Computed values

CHCC adsorbed on Ru(10-11) | optB88-vdW//rev-vdW-DF2 (remark: the same calculation in rev-vdW-DF2 missed its lab check) | formation energy relative to CH$_{4}$(g) and H$_{2}$(g) 3.02 eV
sinoite (Si$_{2}$ON$_{2}$), Ta$_{i}$ | HSE06 | shortest Ta–O separation, defect charge +4 2.04 Å | shortest Ta–O separation, defect charge +3 2.09 Å | shortest Ta–O separation, defect charge +2 2.20 Å | shortest Ta–O separation, defect charge +1 2.25 Å | shortest Ta–N separation, defect charge 0 2.26 Å | shortest Ta–N separation, defect charge -1 2.20 Å
isolated neutral Hg–Pb atom pair, lowest-lying state found, classical elastic scattering, repulsive part of the interaction, vs. relative kinetic energy | scalar-relativistic Hartree-Fock (remark: not checked against measurements) | transport cross section at 100 eV 6.38 Å² | transport cross section at 300 eV 4.25 Å² | transport cross section at 1000 eV 2.49 Å² | transport cross section at 3000 eV 1.43 Å²
hexagonal La$_{2}$O$_{3}$, (O$_{i}$ + Al$_{La}$) complex, lowest-energy configuration for each charge state | r2SCAN (remark: the pair may not be bound; not checked against measurements) | (2-/0) transition level above the valence band 1.20 eV | pressure coefficient of ε(0/-2) − E$_{V}$ 22 meV/GPa | pressure coefficient of the (0/-2) transition level relative to the conduction band, as depth below the CBM -20 meV/GPa
gaseous SiMe2(OMe)⁺, singlet, cation of: methoxodimethylsilicon | ωB97X-D3(BJ) | charge on the Si atom from Hirshfeld population analysis (HPA) 0.74 e | stockholder (Hirshfeld) charge on each methyl ligand 0.11 e | Hirshfeld charge on the methoxy ligand 0.05 e
InGaZnO$_{4}$ with an amorphous structure, O atom (bonded to 1 In, 1 Ga and 1 Zn; to 2 In and 1 Ga without the defect; 1.79 Å from the defect) at an O vacancy (charge +2; the missing O was bonded to 2 Ga and 1 Zn; nearest metals Zn at 1.9 Å, Ga at 2.1 Å, Ga at 2.7 Å, In at 3.6 Å and Ga at 3.8 Å) | r2SCAN (remark: not checked against measurements; a learned potential made the glass; includes a lasting rearrangement of the glass; without the cell's charged background, about 0.2 eV higher per unit of positive charge; with the core hole its sign may differ) | initial-state O 1s core-level shift (CLS) from the mean O binding energy in the defect-free film 0.27 eV | initial-state O 1s core-level shift (CLS) from the same atom's binding energy in the pristine structure 0.39 eV
hydroxylated α-cristobalite SiO$_{2}$(101) (single silanols, 4.9 OH/nm²), C atom (in C4H12NO3Si; bonded to 3 H and Si) of the adsorbed product of the step O-SiMe2(NMe2)* + O3 → O-SiMe(NMe2)(CH2-OOOH)* (earlier: SiMe2(NMe2)2 binds at O-H and loses NMe2 as HNMe2), θ = 0.61 nm⁻² | PBEsol ΔSCF on r2SCAN+rVV10 geometries (remark: not checked against measurements; the product may have lower forms) | carbon 1s core-level shift (CLS) vs. the C atom with 3 H and one Si as nearest neighbours in the free SiMe2(NMe2)2 molecule 0.52 eV
clean (111) surface of rhodium, Si atom (in C2H6ClSi; bonded to 2 C and Cl, and to Rh of the surface) of reacted SiMe2Cl2 (split into C2H6ClSi (on Rh) and Cl (on Rh)), θ = 1.01 nm⁻² | r2SCAN ΔSCF on r2SCAN+rVV10 geometries (remark: not checked against measurements; other products may be lower) | core-level Si 2p3/2 binding-energy shift (relative to Si bonded to 2 C and 2 Cl in gaseous SiMe2Cl2, after adding the adsorbate-free surface's work function) -2.97 eV | initial-state part of the Si 2p3/2 shift (relative to Si bonded to 2 C and 2 Cl in gaseous SiMe2Cl2, after adding the adsorbate-free surface's work function) -0.26 eV | final-state (screening) part of the Si 2p3/2 shift (relative to Si bonded to 2 C and 2 Cl in gaseous SiMe2Cl2, after adding the adsorbate-free surface's work function) -2.71 eV
4H-SiC in P6$_{3}$mc, no. 186, Sn$_{C}$, 4H structure, defects on C(h) at 1 × 10²⁰ cm⁻³, charge +1, 1 unpaired spin, phonon scattering by carriers excluded, 300 K, BTE-RTA | PBEsol (partly with r2SCAN force constants) + T-matrix and Boltzmann transport (remark: the same calculation in r2SCAN missed its lab check on dopants that give free carriers; the defect's scattering is probably a little low; leaves out scattering by the defect's spin or reorientation; rough, as its electronic state depends on the k-points; sensitive to a small gap between the defect's levels) | cut-off frequency below which phonon modes account for 50% of the lattice heat conduction 2.5 THz | phonon mean free path ℓ at which the normalised accumulated κ is 50% 560 nm
Si dangling bond (backed by two Si and one O) near the interface of SiO2 on Si(001) (model 3), 0.7 Å into the Si from interface 2, total charge +1, reaction: Si-H → bare Si + H in a nearby bond | HSE06 (remark: one path at one site in one model; this method missed its lab check) | energy of the transition state relative to the neutral passivated site alone and a hole at the valence edge of Si 2.34 eV | energy of the final state relative to the neutral passivated site alone and a hole at the valence edge of Si 1.61 eV
isolated neutral Nb–Ag atom pair, state: lowest found, energy reference: free atoms | scalar-relativistic Hartree-Fock (remark: not checked against measurements) | interaction energy at a separation of 0.3 Å 11319.0 eV | interaction energy at a separation of 0.35 Å 7783.7 eV | interaction energy at a separation of 0.4 Å 5395.7 eV | interaction energy at a separation of 0.45 Å 3816.5 eV | interaction energy at a separation of 0.5 Å 2791.6 eV | interaction energy at a separation of 0.6 Å 1601.5 eV
MoSi$_{2}$ (320) surface, C11b structure, unreconstructed, vicinal to (110) | RPBE on rescaled PBEsol geometries (remark: not checked against measurements) | workfunction 4.26 eV
cleavage of the Si–O bond by H$_{3}$PO$_{4}$ in water for the Si(OH)F$_{2}$-OSiH$_{3}$ cluster model of SiO$_{2}$, associative attack at 1 molar etchant, with 3 more water molecules included explicitly | r2SCAN-D4/SMD//B3LYP-D4 (remark: this method missed its lab check; the change with temperature is unreliable) | log10(k$_{Eyring}$/s⁻¹) per bond at 80 °C with 1 mol/L etchant 4.7 | log10(k$_{Eyring}$/s⁻¹) per bond at 160 °C with 1 mol/L etchant 4.3
vacancy-compensated Ca-doped Hf$_{0.5}$Zr$_{0.5}$O$_{2}$ in the antipolar Pbca structure, 3.12% Ca on cation sites, 1.56% V_O on O sites, in-plane lattice fixed to the polar phase's (001) plane at -1% biaxial strain, most stable orientation of this phase, one Zr$_{16}$Hf$_{15}$CaO$_{63}$ special quasirandom structure | PBEsol (remark: not checked against measurements) | short lattice constant of the pseudocubic cell 4.988 Å | b$_{pc}$ (a$_{pc}$ ≤ b$_{pc}$ ≤ c$_{pc}$) 5.106 Å | longest edge of the pseudocubic cell 5.192 Å
Ta in Im$\bar{3}$m, no. 229, Co$_{Ta}$ | RPBE on r2SCAN geometries (remark: not checked against measurements) | heat of solution of Co from bulk cobalt 0.01 eV
the gas-phase dissociative ionization e⁻ + MnO(OH) → MnO + OH⁺ + 2 e⁻ | r2SCAN-D4//ωB97X-D3(BJ) (remark: not checked against measurements) | minimum energy thermochemically required for the reaction at 0 K 16.42 eV
amorphous HfO$_{2}$ film surface with an areal OH density of 6.7/nm², reaction [C4H10O3P]H* + HfI4 → [C4H10O3P]HfI3* + HI at a full inhibitor layer of butylphosphonic acid (bound by BuPO3H2 + OH* → PC4H10O3* + H2O; 3.3 per nm²), 1.19 nm² of surface per supercell | optB88-vdW//r2SCAN+rVV10 (remark: not checked against measurements; one patch of a glass that a learned potential made) | reaction energy from the separated reactants to the adsorbed products -0.86 eV | E(separated products) − E(separated reactants) -0.34 eV
an isolated pair of neutral P and Pt atoms, lowest electronic state found, head-on collision, by centre-of-mass energy | scalar-relativistic CCSD(T) (remark: not checked against measurements; lacks spin-orbit coupling, which matters here) | r$_{min}$ at 1 eV 1.627 Å | r$_{min}$ at 3 eV 1.573 Å | r$_{min}$ at 10 eV 1.452 Å | r$_{min}$ at 30 eV 1.278 Å | r$_{min}$ at 100 eV 1.045 Å
reaction CNH* → NH* + C* on Si-terminated C54-TiSi$_{2}$(111) | RPBE//rev-vdW-DF2 (remark: the surface itself rearranges) | intrinsic activation energy of the surface step, from the adsorbed reactant 0.57 eV
SiMe3(NHSiMe3) adsorbed on bare Mo(110), 0.89 intact molecules per nm² | vdW-DF2 (remark: the same calculation in r2SCAN+rVV10 missed its lab check) | E$_{slab}$+ads − E$_{slab}$ − E$_{ads}$,free -0.57 eV
Ru(PF$_{3}$)$_{3}$(a) → Ru(PF$_{3}$)$_{2}$(a) + PF$_{3}$(a) on the (110) face of CsCl-prototype RuSi terminated by both Ru and Si | harmonic transition-state theory on optB88-vdW//rev-vdW-DF2 (remark: the same calculation in rev-vdW-DF2 missed its lab check on barriers) | log10 of the forward rate constant in s⁻¹ at 200 °C 3.3 | log10 of the forward rate constant in s⁻¹ at 300 °C 4.9 | log10 of the forward rate constant in s⁻¹ at 400 °C 6.1 | 300 °C reverse rate constant per site at unit coverages, log10(k/s⁻¹) 5.5
amorphous-phase AlN, reaction Al-N + H2 → Al-H + H-N of one molecule with one Al-N bond, at one 1.9 Å bond picked as typical, with the attacked Al bonded to 4 N, and the leaving N to 4 Al at angles of 112°, 116° and 121° to the bond, before the molecule comes | r2SCAN+rVV10 (remark: a learned potential made the glass) | net Bader charge of the aluminum atom under attack 2.41 e | leaving N Bader charge -2.40 e
a Si dangling bond (backed by two Si and one O) near the interface of Al2O3 on Si(001), 0.6 Å into the Si from interface 1, the upper (001) face of Si against Al2O3, total charge +1, reaction: Si-H + H in a bond of the channel → bare Si + H2 | HISS (remark: one path at one site in one model; an end point may not be fully relaxed; more than one step, with one saddle converged; the same calculation in HSE06 missed its lab check) | energy of the transition state with respect to a lone neutral dangling bond, a free H$_{2}$ molecule and a hole at the Si VBM 0.20 eV
pristine TiN(100), reaction [C6H6N]* + MoCp2H2 → H* + [C6H6N]MoH(C5H5)2 (MoCp2H2 = bis(cyclopentadienyl)dihydridomolybdenum) at a full inhibitor layer of aniline (bound by aniline → C6H6N* + ½ H2; 4.5 per nm²), 1.78 nm² supercell, gas pressure 10 Pa | transition-state theory on rev-vdW-DF2//r2SCAN+rVV10 (remark: not checked against measurements; from a constrained structure, not a true saddle; its electronic state is in doubt; the final products' energy is unknown; with estimated vibrations) | log10 of the net rate per site in s⁻¹ at 150 °C, ignoring competing reactions -56.8 | log10 of the net rate per site in s⁻¹ at 250 °C, ignoring competing reactions -46.2 | log10 of the net rate per site in s⁻¹ at 350 °C, ignoring competing reactions -38.9